Q: What does TASK on r2SCAN geometries give for SnO2 (P42/mnm) with W on 3.12% of the Sn sites (8.6×10²⁰ cm⁻³) (periodic array of neutral dopants, at the undoped r2SCAN lattice, no spin-orbit coupling) (remark: not checked against measurements; dopant states pin the Fermi level, so the carrier count is an estimate)?
A: The EF − EC (rigid-band approximation, undoped host at the same electron concentration) is 0.786 eV and the Fermi-level density of states N(EF) for the same number of electrons in rigid host bands is 1.2e+21 per eV per cm³.

Task: estimate the HSE06 on r2SCAN geometries result for Zr-substituted InGaZnO4 (R3m, 11.1% of the Zn sublattice, 1.4×10²¹ cm⁻³) (crystal with separate Ga and Zn layers, neutral dopants in a periodic supercell, undoped r2SCAN lattice parameters, without SOC) (remark: not checked against measurements).
Answer: EF − EC (rigid-band approximation, undoped host at the same electron concentration) 1.896 eV and Fermi-level density of states N(EF) for the same number of electrons in rigid host bands 3e+21 per eV per cm³

Q: What does HSE06 on r2SCAN geometries give for Sb-doped SnO2 (P42/mnm, 6.25% of Sn sites substituted, 1.7×10²¹ cm⁻³) (periodically repeated neutral dopants, lattice constants fixed at the undoped r2SCAN values, no SOC) (remark: not checked against measurements)?
A: The EF − EC is 1.637 eV.

Task: estimate the HSE06 on r2SCAN geometries result for β-Ga2O3 (C2/m) with Br on 5.56% of the O sites (3.2×10²¹ cm⁻³) (periodic array of neutral dopants, site beside 3 Ga (1 of them tetrahedral), at the undoped r2SCAN lattice, no spin-orbit coupling) (remark: not checked against measurements; forms that distort the whole host were lower).
Answer: EF − EC (rigid-band approximation, undoped host at the same electron concentration) 1.933 eV and Fermi-level density of states N(EF) for the same number of electrons in rigid host bands 3.4e+21 per eV per cm³

Q: What does LAK on r2SCAN geometries give for Te-doped 3C-SiC (F-43m, 7.6×10²⁰ cm⁻³, 1.56% of C sites substituted) (periodically repeated neutral dopants, lattice constants fixed at the undoped r2SCAN values, no SOC) (remark: not checked against measurements; the Fermi level is uncertain)?
A: The EF − EC is 0.437 eV.

Task: estimate the r2SCAN result for Sn-substituted InP (F-43m, 3.7% Sn occupancy on the In site, 7.3×10²⁰ cm⁻³) (periodically repeated neutral impurity, at the pure host's r2SCAN+rVV10 lattice constants, SOC not included) (remark: not checked against measurements; the sampled k-points may miss some valleys).
Answer: EF − EC (undoped host with the same number of electrons in jellium) 0.945 eV

Q: What does r2SCAN give for β-Ga2O3 (C2/m) with substitutional Si_Ga at a concentration of 1.6×10²¹ cm⁻³ (4.17% of Ga sites) (periodically repeated neutral dopants, site with 4 O neighbors and point symmetry m, r2SCAN lattice constants of the pristine host, no SOC) (remark: not checked against measurements)?
A: The EF − EC (rigid-band approximation, undoped host at the same electron concentration) is 1.358 eV and the Fermi-level density of states N(EF) for the same number of electrons in rigid host bands is 2.3e+21 per eV per cm³.

Q: What does r2SCAN give for Si3Ge (P-4m2) with Te on 2.08% of the Ge sites (2.5×10²⁰ cm⁻³) (ordered alloy, periodic array of neutral dopants, at the undoped r2SCAN lattice, no spin-orbit coupling) (remark: not checked against measurements)?
A: The EF − EC (rigid-band approximation, undoped host at the same electron concentration) is 0.337 eV and the Fermi-level density of states N(EF) for the same number of electrons in rigid host bands is 3.5e+21 per eV per cm³.

Task: estimate the TASK on r2SCAN geometries result for Si3Ge in the P-4m2 structure with 0.694% substitution of Si by Bi (2.5×10²⁰ cm⁻³) (ordered alloy, periodic array of neutral dopants, site beside 2 Si and 2 Ge, at the undoped r2SCAN lattice, site symmetry mm2, no spin-orbit coupling) (remark: not checked against measurements; another form is close in energy, and other methods may prefer it; the sampled k-points may miss some valleys).
Answer: EF − EC 0.292 eV

Task: estimate the LAK on r2SCAN geometries result for InAs (F-43m) with Te on 3.7% of the As sites (6.6×10²⁰ cm⁻³) (periodic array of neutral dopants, at the undoped r2SCAN+rVV10 lattice, no spin-orbit coupling) (remark: not checked against measurements; the sampled k-points may miss some valleys).
Answer: EF − EC (undoped host with the same number of electrons in jellium) 1.213 eV

Task: estimate the TASK on r2SCAN geometries result for ZnO:Ge (P6₃mc) with [Ge] = 8.8×10²⁰ cm⁻³ (2.08% of Zn sites) (periodically repeated neutral dopants, lattice constants fixed at the undoped r2SCAN values, no SOC) (remark: not checked against measurements).
Answer: EF − EC (rigid-band approximation, undoped host at the same electron concentration) 1.400 eV and Fermi-level density of states N(EF) for the same number of electrons in rigid host bands 2.5e+21 per eV per cm³

Q: What does LAK on r2SCAN geometries give for W-substituted InGaZnO4 (R3m, 11.1% of the In sublattice, 1.4×10²¹ cm⁻³) (periodically doped crystal, Ga and Zn segregated by layer, neutral dopants in a Cs configuration, cell held at the pristine r2SCAN size and shape, no spin-orbit interaction) (remark: not checked against measurements; dopant states pin the Fermi level, so the carrier count is an estimate)?
A: The EF − EC is 0.788 eV.

Task: estimate the TASK on r2SCAN geometries result for Te-substituted InAs (F-43m, 1.56% Te occupancy on the As site, 2.8×10²⁰ cm⁻³) (periodically repeated neutral impurity, at the pure host's r2SCAN+rVV10 lattice constants, SOC not included) (remark: not checked against measurements).
Answer: EF − EC (rigid-band approximation, undoped host at the same electron concentration) 1.131 eV and Fermi-level density of states N(EF) for the same number of electrons in rigid host bands 1.2e+21 per eV per cm³

Task: estimate the LAK on r2SCAN geometries result for ZnO:Hf (P6₃mc) with [Hf] = 5.9×10²⁰ cm⁻³ (1.39% of Zn sites) (periodically repeated neutral dopants, lattice constants fixed at the undoped r2SCAN values, no SOC) (remark: not checked against measurements).
Answer: EF − EC (undoped host with the same number of electrons in jellium) 1.185 eV

Task: estimate the TASK on r2SCAN geometries result for β-Ga2O3 (C2/m) with Ta on 1.67% of the Ga sites (6.3×10²⁰ cm⁻³) (periodic array of neutral dopants, site beside 6 O, at the undoped r2SCAN lattice, no spin-orbit coupling) (remark: not checked against measurements).
Answer: EF − EC 0.752 eV

Task: estimate the r2SCAN result for ZnO (P63mc) with Ti on 6.25% of the Zn sites (2.6×10²¹ cm⁻³) (periodic array of neutral dopants, at the undoped r2SCAN lattice, no spin-orbit coupling) (remark: not checked against measurements).
Answer: EF − EC (rigid-band approximation, undoped host at the same electron concentration) 1.769 eV and Fermi-level density of states N(EF) for the same number of electrons in rigid host bands 3.3e+21 per eV per cm³

Task: estimate the TASK on r2SCAN geometries result for β-Ga2O3 (C2/m) with substitutional Nb_Ga at a concentration of 3.2×10²¹ cm⁻³ (8.33% of Ga sites) (periodically repeated neutral dopants, site with 6 O neighbors and point symmetry m, r2SCAN lattice constants of the pristine host, no SOC) (remark: not checked against measurements; dopant states pin the Fermi level, so the carrier count is an estimate).
Answer: EF − EC 0.227 eV

Q: What does r2SCAN give for β-Ga2O3 (C2/m) with substitutional Ge_Ga at a concentration of 3.2×10²¹ cm⁻³ (8.33% of Ga sites) (periodically repeated neutral dopants, site with 4 O neighbors and point symmetry m, r2SCAN lattice constants of the pristine host, no SOC) (remark: not checked against measurements; another form is close in energy, and other methods may prefer it)?
A: The EF − EC (undoped host with the same number of electrons in jellium) is 1.909 eV.

Q: What does LAK on r2SCAN geometries give for β-Ga2O3 (C2/m) with Hf on 8.33% of the Ga sites (3.2×10²¹ cm⁻³) (periodic array of neutral dopants, site beside 6 O, at the undoped r2SCAN lattice, no spin-orbit coupling) (remark: not checked against measurements)?
A: The EF − EC (undoped host with the same number of electrons in jellium) is 1.889 eV.

Task: estimate the LAK on r2SCAN geometries result for Sb-substituted 3C-SiC (F-43m) at a doping level of 1.5×10²¹ atoms/cm³ (3.12% of Si lattice positions) (periodically repeated neutral dopants, lattice constants fixed at the undoped r2SCAN values, no SOC) (remark: not checked against measurements).
Answer: EF − EC (rigid-band approximation, undoped host at the same electron concentration) 0.627 eV and Fermi-level density of states N(EF) for the same number of electrons in rigid host bands 4e+21 per eV per cm³

Task: estimate the TASK on r2SCAN geometries result for InGaZnO4 (R3m) with Si on 25% of the Ga sites (3.1×10²¹ cm⁻³) (crystal with Ga and Zn in separate layers, periodic array of neutral dopants, at the undoped r2SCAN lattice, no spin-orbit coupling) (remark: not checked against measurements; the Fermi level is uncertain).
Answer: EF − EC 1.803 eV

Task: estimate the r2SCAN result for ZnO:Nb (P63mc, [Nb] = 1.2×10²¹ cm⁻³, 2.78% of Zn sites) (periodic array of neutral dopants, at the undoped r2SCAN lattice, site symmetry m, no spin-orbit coupling) (remark: not checked against measurements; another form is close in energy, and other methods may prefer it; dopant states pin the Fermi level, so the carrier count is an estimate).
Answer: EF − EC (rigid-band approximation, undoped host at the same electron concentration) 1.376 eV and Fermi-level density of states N(EF) for the same number of electrons in rigid host bands 2.4e+21 per eV per cm³

Q: What does r2SCAN give for Al-substituted InGaZnO4 (R3m, 25% of the Zn sublattice, 3.1×10²¹ cm⁻³) (crystal with separate Ga and Zn layers, neutral dopants in a periodic supercell, undoped r2SCAN lattice parameters, without SOC) (remark: not checked against measurements)?
A: The EF − EC is 1.957 eV.

Task: estimate the LAK on r2SCAN geometries result for Si3Ge in the P-4m2 structure with 0.694% substitution of Si by As (2.5×10²⁰ cm⁻³) (ordered alloy, periodic array of neutral dopants, site beside 2 Si and 2 Ge, at the undoped r2SCAN lattice, site symmetry mm2, no spin-orbit coupling) (remark: not checked against measurements; another form is close in energy, and other methods may prefer it; the sampled k-points may miss some valleys).
Answer: EF − EC 0.223 eV